{"compound": "SnPaI₆", "space_group": "C2/m", "method": "r²SCAN+rVV10", "mean atoms-in-molecules (AIM) charge on Pa [e]": 2.08, "mean atoms-in-molecules (AIM) charge on Sn [e]": 1.02, "mean atoms-in-molecules (AIM) charge on I [e]": -0.52}
{"compound": "Sn₂NiCe", "space_group": "Cmcm", "method": "r²SCAN", "mean atoms-in-molecules (AIM) charge on Ce [e]": 1.45, "mean atoms-in-molecules (AIM) charge on Ni [e]": -0.66, "mean atoms-in-molecules (AIM) charge on Sn [e]": -0.40}
{"compound": "NiCa₆Sb₂", "space_group": "P6̄2m", "method": "r²SCAN+rVV10", "mean atoms-in-molecules (AIM) charge on Ca [e]": 1.26, "mean atoms-in-molecules (AIM) charge on Ni [e]": -3.10, "mean atoms-in-molecules (AIM) charge on Sb [e]": -2.24}
{"compound": "CrBrF₆", "space_group": "P2₁", "method": "r²SCAN+rVV10", "mean atoms-in-molecules (AIM) charge on Cr [e]": 2.07, "mean atoms-in-molecules (AIM) charge on Br [e]": 1.60, "mean atoms-in-molecules (AIM) charge on F [e]": -0.61}